Calculated properties

When Sr4HgPb2 in R-3m, no. 166 is calculated with HSE06 (remark: doubtful), the electron effective mass is 0.36 m_0.
We ran r2SCAN on boron antimonide (BSb) in P42/mnm, no. 136 and found that its electron effective mass is 0.36 m_0.
We ran HSE06 on Ge4Se3Te in P21/m and found that its electron effective mass is 0.26 m_0.
When Bi4SnSiO10 in Cm, no. 8 is calculated with LAK (remark: doubtful), the electron effective mass is 0.63 m_0.
We ran r2SCAN+D3(BJ) on a nanosheet of WSSe in Pm, no. 6 (2 layers) and found that its electron effective mass is 0.41 m_0.
When Hf2Pt2InSb in I-42d, no. 122 is calculated with PBEsol (remark: doubtful), the electron effective mass is 0.73 m_0.
When a nanosheet of CaZnAsCl in R-3m, no. 166 (2 layers) is calculated with HSEsol, the electron effective mass is 0.11 m_0.
When a nanosheet of boron monoselenide (BSe) in P-3m1, no. 164 (3 layers) is calculated with EV93, the electron effective mass is 0.37 m_0.